- Cu2SnSiO6 (space group Pmm2): DFT-HSE06 (remark: not the ground state) volume 13 Å³ per atom
- CaRu2GeAs (space group I4mm, No. 107), +0.5% isotropic strain within the (100) plane: optB88-vdW volume 19 Å³ per atom
- Ba2AgCu (space group R3m, No. 160), -3% isotropic strain within the (11-20) plane: DFT-PBEsol volume 35 Å³ per atom
- ordered Mg0.5Zn0.5S (space group P-4m2, No. 115), +1% isotropic strain within the (001) plane: DFT-r2SCAN volume 21 Å³ per atom